1. NaW2O6 (sodium tungsten oxide) in P4/m, #83: r2SCAN heat of formation -2.32 eV/atom
2. La2AgSBr5 in Pm, #6: r2SCAN V/N 27.5 Å³/atom